Calculated properties

orthorhombic Ba₃GeO₄ (space group Pmn2₁)
functional: r2SCAN
percent change of axes for 1 percent of volume (a): 0.88
percent change of axes for 1 percent of volume (b): 0.06
percent change of axes for 1 percent of volume (c): 0.06

cubic CuCo₄GaSe₈ (space group F4̄3m)
functional: r2SCAN
rms displacement along one axis at 0 K (Cu): 0.047 Å
rms displacement along one axis at 0 K (Co): 0.037 Å
rms displacement along one axis at 0 K (Ga): 0.041 Å
rms displacement along one axis at 0 K (Se): 0.037 Å

orthorhombic ordered BaSe₀.₈S₀.₂ (space group Immm), temp. 300 K
functional: r²SCAN+rVV10
lattice thermal conductivity (a): 6.2 W/(m K)
lattice thermal conductivity (b): 6.0 W/(m K)
lattice thermal conductivity (c): 4.7 W/(m K)

monoclinic AgPb₂Br₅ (space group C2/c)
functional: r²SCAN + spin-orbit coupling
undoped Seebeck coefficient with scattering by density of states (900 K): 808 μV/K

La5Nb2O12 (space group C2/m)
functional: HSE06
electronic permittivity: 4.55
refractive index: 2.13
birefringence: 0.405
reflectance below the gap: 0.131
electronic polarisability: 38.4 Å³ per formula unit

orthorhombic Sr₂MgP₂ (space group Cmc2₁)
functional: r²SCAN+rVV10 and r²SCAN
strongest infrared line: 329 cm-1
strongest infrared line's intensity: 444 km/mol
total infrared intensity: 2469 km/mol
highest polar longitudinal frequency: 375 cm-1

Sr2PtTiO6 (space group P21/c)
functional: r2SCAN
rms displacement at 298 K (Sr, a): 0.086 Å
rms displacement at 298 K (Sr, b): 0.085 Å
rms displacement at 298 K (Sr, c): 0.082 Å
rms displacement at 298 K (Pt, a): 0.054 Å
rms displacement at 298 K (Pt, b): 0.048 Å
rms displacement at 298 K (Pt, c): 0.048 Å

monoclinic Mg₂TeO₅ (space group C2/c)
functional: r2SCAN
isochoric specific heat at 298 K: 0.558 J/(g K)

tetragonal ordered Hf₀.₂Zr₀.₈C (space group I4/mmm)
functional: r2SCAN
nearest neighbours (Hf–C): 2.33 Å
nearest neighbours (Zr–C): 2.33 Å

trigonal Ag₃O (space group P3̄1m)
functional: r2SCAN
electron phonon coupling lambda: 0.14
three lowest branches share of lambda: 17 %
superconducting temperature: 0.00 K
superconducting temperature anisotropic: 0.00 K
Sommerfeld coefficient with phonon enhancement: 1.6 mJ/(K² mol of formula units)
states of both spins at Fermi level: 0.15 per eV per atom

rhombohedral Ca₂Pt₃O₈ (space group R3̄m)
functional: r2SCAN
static permittivity: 9

monoclinic Ga₂Se₅ (space group C2/m), holes
functional: HSE06 + spin-orbit coupling
Seebeck coefficient at 600 K (doping 1e+18 per cm³): 641 μV/K
Seebeck coefficient at 600 K (doping 1e+19 per cm³): 444 μV/K
Seebeck coefficient at 600 K (doping 1e+20 per cm³): 253 μV/K
Seebeck coefficient at 600 K (doping 1e+21 per cm³): 95 μV/K